Calculated properties

r2SCAN+rVV10 run on Sn2SiGe3 (space group P3m1), +2% biaxial strain in the (0001) plane finished: computed band gap = 0.0 eV
LAK run on Pb3Si (space group P3m1) finished: computed band gap = 0.0 eV
PBE0@PBE run on hexagonal Rb₃Sb, -4.5% uniaxial deformation along [1-100] finished: computed band gap = 1.2 eV; vs expt.: unstrained Rb3Sb (β, Fm-3m): band gap 1.0 eV
LDA run on HoB2 (space group P6/mmm), -1% biaxial strain in the (0001) plane finished: computed band gap = 0.0 eV
PBEsol run on Ag₆InSn (space group P4/mmm, tetragonal), biaxially strained by +3% in the (001) plane, cell otherwise fixed finished: computed band gap = 0.0 eV
PBEsol run on Ge₂SbGaSe₅ (space group P3m1, trigonal) (remark: doubtful: the gap is so narrow that the bands may be crossed or inverted) finished: computed band gap = 0.1 eV
rSCAN run on Cs2CuAsCl6 (space group Fm-3m) finished: computed band gap = 0.7 eV
PBE run on LaScBiAlO₆ (space group R3, rhombohedral), -3.6% uniaxial deformation along [1-100], cell otherwise fixed finished: computed band gap = 2.5 eV
HSE06@PBE run on ordered K₀.₅Li₀.₅NbO₃ (space group R3, rhombohedral) finished: computed band gap = 4.6 eV
PBEsol run on GeC (space group Pnnm, orthorhombic) (remark: doubtful: the gap is so narrow that the bands may be crossed or inverted) finished: computed band gap = 0.1 eV
HSE06 run on ZrSn3S3Se5 (space group Pm) (remark: doubtful: the step to a band edge, which was taken from another method's bands, may not hold here) finished: computed band gap = 0.2 eV
r2SCAN+rVV10 run on ordered SnTe₀.₅Se₀.₅ (space group Pmc2₁, orthorhombic), keeping the Ge₂TeSe lattice (remark: doubtful: a control may not isolate what it is meant to, or may not be quite as described) finished: computed band gap = 0.0 eV